DFT results

Crystal & Space group & Case & lab value & Method & Remark & Result \\
\hline
wurtz-stannite CdLi$_2$SiS$_4$ & - & - & - & r²SCAN & - & largest component of the Pockels tensor 1.45 pm/V; maximum n³r 13.4 pm/V; maximum electro-optic figure of merit n³r/ε (ε along the field) 1.78 pm/V \\
CdMg$_2$SeS$_2$ & Cmc2$_1$ & - & - & r²SCAN & signs depend on the cell's orientation & second harmonic generation (SHG) coefficient d$_{33}$ 4.47 pm/V; second harmonic generation (SHG) coefficient d$_{32}$ -2.71 pm/V; second harmonic generation (SHG) coefficient d$_{31}$ -2.41 pm/V \\
Ti$_2$Mg$_2$CaO$_7$ & Cmc2$_1$ & - & - & r²SCAN & - & √⟨u_a²⟩ of Ti at 298 K 0.064 Å; rms displacement u$_{rms}$ of Ti along [010] at T = 298 K 0.067 Å; r.m.s. amplitude of thermal vibration of Ti along the c-axis at T = 298 K 0.066 Å; √⟨u_a²⟩ of O at 298 K 0.074 Å; rms displacement u$_{rms}$ of O along [010] at T = 298 K 0.075 Å; r.m.s. amplitude of thermal vibration of O along the c-axis at T = 298 K 0.075 Å \\
PtP$_2$S$_6$ & R3 & temp. 600 K & - & r²SCAN+rVV10 & - & median group velocity of heat-carrying phonons along the direction of lowest thermal conductivity 1.8 km/s; median τ of heat-carrying phonons along the direction of lowest κ 23 ps \\
Ba2NCl & R-3m & - & - & r²SCAN+rVV10 & - & Ba RMS displacement per axis at 298 K 0.107 Å; N RMS displacement per axis at 298 K 0.140 Å; Cl RMS displacement per axis at 298 K 0.131 Å \\
arsenic trioxide (As$_2$O$_3$) & P2$_1$ & - & As2O3 (claudetite): refractive index 1.92 (biaxial crystal); As2O3 (claudetite, P21/c): size of the birefringence 0.14 (greatest minus least index) & HSE06 & - & electronic dielectric constant 3.56; refractive index n 1.89; birefringence Δn 0.178; R (below E$_g$) 0.094; electronic polarizability 8.77 Å³ per formula unit \\
ZrZn$_2$F$_8$ & C2/m & temp. 300 K & - & r²SCAN & - & third-order anharmonic force in classically sampled thermal configurations as a percent of the harmonic force 21; percent of heat-carrying phonon scattering due to four-phonon processes 19; coherence contribution to lattice thermal conductivity in percent 24 \\
AgCd2InSe4 & I-42m & electrons & - & HSE06 with spin–orbit coupling & - & thermopower at 600 K for a doping level of 1e+18 cm⁻³ -303 μV K⁻¹; thermopower at 600 K for a doping level of 1e+19 cm⁻³ -131 μV K⁻¹ \\
Cr$_4$MnAgS$_8$ & F-43m & temp. 300 K & - & r²SCAN & - & median mean free path Λ of thermal energy carriers 120 nm; v$_{median}$ of heat-carrying phonons 2.5 km/s; median lifetime of heat-carrying phonons 46 ps \\
Sr2La2O5 & Cmce & electrons & - & r²SCAN with spin–orbit coupling & - & thermopower at 300 K for a doping level of 1e+18 cm⁻³ -560 μV K⁻¹; thermopower at 300 K for a doping level of 1e+19 cm⁻³ -363 μV K⁻¹; thermopower at 300 K for a doping level of 1e+20 cm⁻³ -176 μV K⁻¹; thermopower at 300 K for a doping level of 1e+21 cm⁻³ -44 μV K⁻¹ \\
BaPr2In2O7 & P42/mnm & at 300 K & - & r²SCAN & - & median mean free path Λ of thermal energy carriers 33 nm; v$_{median}$ of heat-carrying phonons 2.5 km/s; median lifetime of heat-carrying phonons 13 ps \\
stillwellite-type strontium borophosphate & - & - & - & r²SCAN & - & peak electromechanical coupling k² of the shear thickness mode 1.3 %; maximum effective transverse piezoelectric coefficient e$_{31}$,f 0.32 C/m2; highest piezoelectric harvester figure of merit 1.5 GPa \\
SnBaOTe & Pnma & temp. 300 K & - & r²SCAN+rVV10 & - & 50% quantile of the κ$_L$-weighted phonon frequency distribution for a 100 nm grain size 40 cm⁻¹; 90% quantile of the κ$_L$-weighted phonon frequency distribution for a 100 nm grain size 101 cm⁻¹ \\
calcium azide (Ca(N$_3$)$_2$) & Fddd & valence-band holes & - & HSE06 with spin–orbit coupling & - & thermopower at 600 K for a doping level of 1e+18 cm⁻³ 853 μV K⁻¹; thermopower at 600 K for a doping level of 1e+19 cm⁻³ 655 μV K⁻¹; thermopower at 600 K for a doping level of 1e+20 cm⁻³ 456 μV K⁻¹; thermopower at 600 K for a doping level of 1e+21 cm⁻³ 256 μV K⁻¹ \\
Ba2SrF6 & Immm & at 300 K & - & r²SCAN & - & a-axis lattice thermal conductivity of a single 100 nm grain 3.4 W m⁻¹ K⁻¹; intragranular κ$_{lat}$ along the b axis (grain size 100 nm) 3.0 W m⁻¹ K⁻¹; κ$_L$ ∥ c (within one 100 nm grain) 3.0 W m⁻¹ K⁻¹ \\
BaTiTeO6 & P312 & at 300 K & - & r²SCAN & - & lattice thermal conductivity along the a axis 5.9 W m⁻¹ K⁻¹; lattice contribution to the b-axis thermal conductivity 5.9 W m⁻¹ K⁻¹; κ$_{lat}$ (c axis) 3.4 W m⁻¹ K⁻¹ \\